compound & symmetry & system & functional & remark & result \\
\hline
amorphous In-Zn oxide (In:Zn = 1:5) & - & O atom (bonded to 1 In and 3 Zn; 2.71 Å from the defect) at interstitial H (charge -1; as H on metal; nearest metals Zn at 1.7 Å, Zn at 1.9 Å, In at 2.5 Å, Zn at 2.6 Å and Zn at 2.7 Å) & r2SCAN & such values missed their lab check; a learned potential made the glass; usually not the lowest form at this charge & quadrupole coupling C_Q of ¹⁷O -2.19 MHz; field-gradient asymmetry η 0.41 \\
amorphous In-Ga-Zn oxide (In:Ga:Zn = 2:1:1) & - & Zn atom (bonded to 4 O at 1.91 to 2.02 Å), defect-free, quenched sample 2 & r2SCAN with semicore states & such values missed their lab check; a learned potential made the glass & quadrupole coupling C_Q of ⁶⁷Zn -20.0 MHz \\
the reaction MoH2Cp2* + H* → MoH2(Cp)* + CpH* on Mo/N-terminated β-Mo2N(001) & - & - & harmonic transition-state theory on rev-vdW-DF2 & this method missed its lab check on barriers; the saddle is only one stage's, and another may be higher; DFT didn't follow the whole path & log10 of the forward rate constant in s⁻¹ (200 °C, per site at unit coverages) -3.2; log10 of the forward rate constant in s⁻¹ (300 °C, per site at unit coverages) -0.3; log10 of the forward rate constant in s⁻¹ (400 °C, per site at unit coverages) 1.7; log10 of the backward rate constant in s⁻¹ (300 °C, per site at unit coverages) -2.8 \\
alpha-As$_{2}$Se$_{3}$ & - & substitutional Cu on the As site, 4e position, CN = 3 (Se), average neighbour distance 2.43 Å & HSE06 & less sure for a partly filled d or f shell; this method missed its lab check & transition level above valence band (+2/-1) 0.60 eV; transition level below conduction band (+2/-1) 1.45 eV; transition level above valence band (-1/-2) 1.38 eV; transition level below conduction band (-1/-2) 0.68 eV \\
diamond-cubic Ge & Fd$\bar{3}$m & N at a substitutional site, -1 charge state, lattice parameters fixed at experimental values & r2SCAN & such values missed their lab check; one k-point can split like atoms by about 0.3 eV & initial-state Ge 2p binding-energy shift from the perfect crystal (mean over 3 atoms 1.9 Å from the defect's centre) 0.29 eV; initial-state Ge 2p binding-energy shift from the perfect crystal (one atom 3.1 Å from the defect's centre) -0.98 eV; initial-state Ge 2p binding-energy shift from the perfect crystal (mean over 2 atoms 3.3 Å from the defect's centre) -0.28 eV; initial-state Ge 2p binding-energy shift from the perfect crystal (one atom 3.4 Å from the defect's centre) -0.28 eV; initial-state Ge 2p binding-energy shift from the perfect crystal (mean over 6 atoms 3.9 Å from the defect's centre) -0.05 eV; initial-state Ge 2p binding-energy shift from the perfect crystal (mean over 2 atoms 4.0 Å from the defect's centre) -0.21 eV \\
amorphous HfO2 with 6.7 OH per nm² & - & reaction [C2H3O2]* + Hf(MeCp)2Me2 → Me* + [C2H3O2]Hf(MeCp)2Me* (Hf(MeCp)2Me2 = dimethylbis(methylcyclopentadienyl)hafnium) at a full inhibitor layer of acetic acid (bound by AcOH + OH* → C2H3O2* + H2O; 6.7 per nm²), 1.19 nm² cell & rev-vdW-DF2//r2SCAN+rVV10 & not checked against measurements; one patch of a glass that a learned potential made; other bonds change too & reaction energy (from the separated reactants to the adsorbed products) 1.00 eV \\
intermetallic Pd$_{3}$In & Pm$\bar{3}$m & - & r2SCAN & not checked against measurements & Fermi surface area summed over both spins 30.7 Å⁻²; mean Fermi velocity 5.99 ×10⁵ m/s; density of states at the Fermi level 0.749 states/(eV atom) \\
a-InGaZnO$_{4}$ (6.9 OH/nm²) & - & MoO2Cl2 adsorbed on a full inhibitor layer of (dimethylamino)trimethylsilane (bound by SiMe3(NMe2) + H* → SiC3H9* + C2H7N; 3.4 per nm²), less one molecule per cell,, 1.16 nm² supercell & transition-state theory on rev-vdW-DF2//r2SCAN+rVV10 & not checked against measurements; one patch of a glass that a learned potential made; the slab has a lower form; with estimated vibrations & Arrhenius activation energy of molecular desorption (400 °C) 0.97 eV; log10 of the rate constant of molecular desorption in s⁻¹ (250 °C) 7.6; log10 of the rate constant of molecular desorption in s⁻¹ (400 °C) 9.7; log10 of the rate constant of molecular desorption in s⁻¹ (550 °C) 11.0 \\